DFT results

Ca4Ni3C5 in C2/m by r2SCAN meta-GGA -> formation energy -0.26 eV atom⁻¹